At the optB88-vdW//r²SCAN+rVV10 level, the reaction [C4H9S]* + HfCl4 → Cl* + [C4H9S]HfCl3 at a full inhibitor layer of butanethiol (bound by BuSH + NH2* → C4H9S* + NH3; 3.8 per nm²) on aminated (001) facet of monoclinic HfO2 with bridge sites occupied by NH2 at 3.8 groups/nm² and OH at 3.8 groups/nm² (1.06 nm² cell) (remark: not checked against measurements; the slab has a lower form) shows a reaction energy (from the separated reactants to the separated products) of 0.93 eV.